Relaxed structures from a DFT study of the gas-phase protolysis Co(tmeda)Cl2 + CH3CH(CH3)OH → Co(CH3CH(CH3)O)(tmeda)Cl + HCl; tmeda: tetramethylethylenediamine

They can include metastable forms and fragments. Learned potentials proposed many of the starting structures.

A free molecule (9 C, 1 Cl, 1 Co, 23 H, 2 N and 1 O atoms, quartet), relaxed in ωB97X-D3(BJ):
37
pbc="F F F"
Co 0.223 -0.563 -0.649
C 3.665 -0.512 1.546
H 3.857 0.565 1.67
H 4.127 -1.051 2.391
H 4.149 -0.84 0.612
C 2.16 -0.768 1.466
H 1.715 -0.454 2.438
C 1.86 -2.259 1.279
H 2.289 -2.617 0.329
H 0.772 -2.444 1.24
H 2.27 -2.867 2.102
O 1.607 0.003 0.432
C 0.864 2.207 -1.534
H 1.634 1.802 -2.204
H 0.589 3.224 -1.873
H 1.285 2.234 -0.521
N -0.301 1.31 -1.55
C -0.787 1.133 -2.926
H 0.011 0.69 -3.535
H -1.63 0.432 -2.949
H -1.097 2.102 -3.361
C -1.362 1.808 -0.657
H -1.926 2.634 -1.131
H -0.875 2.22 0.239
C -2.32 0.691 -0.258
H -2.787 0.264 -1.157
H -3.134 1.097 0.372
N -1.618 -0.405 0.439
C -2.409 -1.644 0.394
H -3.386 -1.514 0.896
H -1.851 -2.447 0.895
H -2.557 -1.944 -0.652
C -1.31 -0.046 1.832
H -0.783 -0.882 2.31
H -0.64 0.822 1.862
H -2.235 0.17 2.399
Cl -0.071 -2.154 -2.184

The reactants' complex (9 C, 2 Cl, 1 Co, 24 H, 2 N and 1 O atoms, quartet), relaxed in ωB97X-D3(BJ):
39
pbc="F F F"
Co -0.226 0.13 0.602
C 1.374 0.458 3.203
H 0.433 0.653 3.734
H 1.5 -0.627 3.113
H 2.211 0.894 3.78
N 1.3 1.057 1.861
C 1.114 2.51 1.992
H 1.992 2.973 2.482
H 0.214 2.702 2.588
H 0.948 2.977 1.014
C 2.508 0.725 1.085
H 3.399 1.231 1.506
H 2.664 -0.36 1.174
C 2.346 1.11 -0.38
H 3.272 0.877 -0.936
H 2.189 2.193 -0.466
N 1.186 0.428 -0.997
C 1.571 -0.896 -1.516
H 2.297 -0.792 -2.343
H 0.671 -1.411 -1.874
H 2.005 -1.503 -0.712
C 0.618 1.245 -2.081
H -0.216 0.698 -2.537
H 1.38 1.463 -2.853
H 0.228 2.186 -1.668
Cl 0.067 -1.99 1.354
Cl -1.806 1.783 0.655
C -3.127 -2.12 -2.257
H -3.652 -3.087 -2.225
H -3.871 -1.334 -2.469
H -2.404 -2.144 -3.087
C -2.419 -1.85 -0.935
H -1.669 -2.632 -0.741
C -3.372 -1.773 0.247
H -2.815 -1.597 1.178
H -3.931 -2.716 0.349
H -4.101 -0.955 0.111
O -1.646 -0.636 -1.046
H -2.232 0.128 -0.905
